Simulation summary

orthorhombic Ba2LaCu3O7, N_{O} (site 2 of 4), 14.3% N / PBEsol / lattice constant a 3.944 Å / lattice constant b 3.824 Å / lattice constant c 11.81 Å / mean distance from the doped site to its 2 nearest neighbours 1.912 Å / change in volume per atom 1.224 %
BaSrSi4 (space group P2/m), neutral Ba vacancy, 24-atom cell / PBEsol / mean outward shift of the defect site's first shell of neighbours -0.054 Å / largest shift of a host atom 0.079 Å
orthorhombic ReCoB(100) surface (space group Pnma), 5.6 Å film / SevenNet-l3i5 (machine-learned potential) / surface energy 3.2 J/m²
Sb2SSeTe, sheet / PBEsol (remark: doubtful) / ionization potential 5.1 eV
AlAs, (110) film, about 14 Å thick, with P for the outermost As / PBE / electron affinity 4.6 eV
monoclinic In5GaTe3Se3 (space group Cm), sheet, 1 layer / r²SCAN+D3(BJ) / energy of formation -0.5 eV per atom
zinc-blende GaN (space group F-43m) / HSE06@PBE / calculated widest gap near the Fermi level 2.757 eV / calculated gap between filled and empty levels 2.757 eV [experiment: band gap 3.28 eV (zincblende, 0 K)]
hexagonal TiNiGa(10-10) surface (space group P-62m), 11.6 Å film / PET-OMat-S (machine-learned potential) / surface energy 2.1 J/m²
orthorhombic BaPd2SbBi(010) surface (space group Pmm2), 7.3 Å film / PBE / mean distance to the nearest neighbour 2.872 Å / distance between the film's outermost nuclei 5.332 Å / shortest distance between two atoms 2.644 Å
TaN (space group P-3m1), under -1.5% of biaxial strain in the (0001) plane / PBEsol / lattice constant a 2.849 Å / lattice constant c 5.898 Å
PtPdSi (space group I-4m2), (100) surface, 10.1 Å film / PBEsol / work function 5.1 eV
wurtzite ZnS (space group P63mc), (10-10) surface, 13.0 Å film / revPBE+D3 / ionization potential 5.9 eV [experiment: ZnS (phase not stated): ionisation energy 7.5 eV]
trigonal SnSi5 (space group P3m1) / MACE-MPA-0 (machine-learned potential) / energy of formation 0.1 eV per atom
Mn2V2O7 (space group C2/m), neutral O vacancy (3-fold site), 33-atom cell / LDA+U / net spin moment of the cell 32 μB / largest spin moment on one atom 4.449 μB
body-centered tetragonal ZnO, Va_{O} (q = 0), under +3% of biaxial strain in the (001) plane, 32-atom cell, O-rich / BLYP+D3(BJ) (remark: doubtful: it includes the strain energy of another functional's geometry) / defect formation energy 4.5 eV
orthorhombic TiWN2 (space group Pmm2), Ti_{W} (q = 0), 32-atom cell / r2SCAN / mean outward shift of the defect site's first shell of neighbours 0.012 Å / largest shift of a host atom 0.028 Å
cubic AlP(110) surface, 9.7 Å film / HSE06 / ionization potential 6.2 eV
tetragonal SiO2 (space group I4/mcm), Va_{O} (q = 0), 24-atom cell, Si-rich / r²SCAN+rVV10 (remark: doubtful: it includes the strain energy of another functional's geometry) / defect formation energy 2.0 eV
L12 Fe3Ni(111) surface, 8.1 Å film / revPBE / net moment 2.0 μB per atom
KO3Cl phase II(11-20) surface, 11.4 Å film / PBEsol / electron affinity 1.2 eV
trigonal SnGe2SeTe2(11-20) surface (space group P3m1), 8.5 Å film / PET-MAD-S 1.6 (machine-learned potential) / surface energy 0.3 J/m²
SrCu2O3 (space group Pmmn) / r2SCAN / density of states within about 0.4 eV of the Fermi level 0.291 states/eV per atom
tetragonal ordered Hf0.5Zr0.5O2 (space group I4_1/a) / PET-OMat-S+D3(BJ) (machine-learned potential) / volume 11 Å³ per atom
tetragonal KLaTi2O6(100) surface (space group I-42m), 5.5 Å film / PBEsol / surface energy 0.8 J/m²
GaSb, (110) film, about 9 Å thick, with As for the outermost Sb / PBE / ionization potential 4.5 eV
TiPtSi (space group F-43m), neutral Ti-on-Pt antisite, 24-atom cell / PBE (remark: doubtful) / net spin moment of the cell 4 μB
3C-SiC / HSE06@PBE / calculated band gap 2.3 eV [experiment: band gap 2.4 eV (3C, 300 K)]
trigonal SrCd2Sb2(11-20) surface (space group P-3m1), 4.7 Å film / PET-MAD-S 1.6 (machine-learned potential) / surface energy 0.5 J/m²
tetragonal Li2GaPTe(110) surface (space group P4/mmm), 7.6 Å film / PBEsol / work function 4.5 eV
tetragonal Fe2CoNi(110) surface (space group P4/mmm), 4.1 Å film / PBE / density of states within about 0.2 eV of the Fermi level 0.733 states/eV per atom / spin polarisation near the Fermi level -59.97 % / largest spin moment on one atom 2.918 μB
monoclinic ordered GeS0.5Se0.5 (space group P2_1/m), sheet, 2 layers / rev-vdW-DF2 / cleavage energy 0.5 J/m²
orthorhombic Ga2AlSb3(110) surface (space group C222_1), 11.6 Å film / HSE06@PBE / ionization potential 4.8 eV